Simulation summary

TaNbVN3 (P3m1), S substituting for N (next to 3 Ta and 3 V), 1 in 12 by DFT (LDA) => substitution energy 2.25 eV
monoclinic HfSe8Sn3 (P2/m, monoclinic), two-dimensional crystal, 2 layers by DFT-PBE => electron affinity (EA) 5.60 eV